First-principles data

bare Cu(111), reaction [C4H9S]* + CoCp2 → C5H5* + [C4H9S]Co(C5H5) (CoCp2 = bis(cyclopentadienyl)cobalt) at a full inhibitor layer of butanethiol (bound by BuSH → C4H9S* + ½ H2; 6.1 per nm²), less one molecule per cell,, 1.48 nm² cell, gas at 10 Pa; transition-state theory on r2SCAN+rVV10 (remark: not checked against measurements; a lower path may exist; an inhibitor lifts off the surface, over an unknown barrier; an unconfirmed saddle; the separated products may be too high; with estimated vibrations); log10 of the site-normalized net reaction rate in s⁻¹ at 150 °C, with competing channels neglected: -23.1; log10 of the site-normalized net reaction rate in s⁻¹ at 250 °C, with competing channels neglected: -19.0; log10 of the site-normalized net reaction rate in s⁻¹ at 350 °C, with competing channels neglected: -16.1
clean molybdenum (110) surface, reaction Mo(NtBu)2(NMe2)2 → Mo(NtBu)(NMe2)2* + NtBu* (Mo(NtBu)2(NMe2)2 = bis(tert-butylimido)bis(dimethylamido)molybdenum) at a full inhibitor layer of bis(dimethylamino)dimethylsilane (bound by SiMe2(NMe2)2 → SiC6H17N2* + ½ H2; 2.0 per nm²), less one molecule per cell,, 1.54 nm² surface unit cell, gas-phase pressure of 10 Pa; transition-state theory on rev-vdW-DF2//r2SCAN+rVV10 (remark: not checked against measurements; an unconfirmed saddle; the inhibitors move aside, over an unknown barrier; the product can fall back, so it assumes a further step that takes 1 s; with estimated vibrations); log10 of the site-normalized net reaction rate in s⁻¹ at 150 °C, with competing channels neglected: 0.2; log10 of the site-normalized net reaction rate in s⁻¹ at 250 °C, with competing channels neglected: -3.6; log10 of the site-normalized net reaction rate in s⁻¹ at 350 °C, with competing channels neglected: -6.1
bare W(110), reaction MoO2Cl2 → MoCl* + O* + O* + Cl* (in which further bonds part too), 1.13 nm² cell, gas at 10 Pa; transition-state theory on optB88-vdW//r2SCAN+rVV10 (remark: r2SCAN+rVV10 missed its lab check on sticking probabilities; a higher saddle may lie on the way; a lower path may exist; other bonds change too; the adsorbed molecule has a nearly broken bond; with estimated vibrations); log10 of the site-normalized net reaction rate in s⁻¹ at 150 °C, with competing channels neglected: 4.3; log10 of the site-normalized net reaction rate in s⁻¹ at 250 °C, with competing channels neglected: 4.2; log10 of the site-normalized net reaction rate in s⁻¹ at 350 °C, with competing channels neglected: 4.2; log10 of the site-normalized net reaction rate in s⁻¹ at 450 °C, with competing channels neglected: 4.1
amorphous HfO2 surface bearing 6.7 OH groups per nm², reaction O-H* + Hf(NMe2)4 → O-Hf(NMe2)3* + HNMe2 (Hf(NMe2)4 = tetrakis(dimethylamido)hafnium) at a full inhibitor layer of aniline (bound by aniline + OH* → C6H6N* + H2O; 4.2 per nm²), less one molecule per cell,, 1.19 nm² surface unit cell, gas-phase pressure of 10 Pa; transition-state theory on optB88-vdW//r2SCAN+rVV10 (remark: not checked against measurements; a surface atom is drawn up, over an unknown barrier; an unconfirmed saddle; one patch of a glass that a learned potential made; with estimated vibrations); log10 of the site-normalized net reaction rate in s⁻¹ at 150 °C, with competing channels neglected: -5.6; log10 of the site-normalized net reaction rate in s⁻¹ at 250 °C, with competing channels neglected: -5.7; log10 of the site-normalized net reaction rate in s⁻¹ at 350 °C, with competing channels neglected: -5.8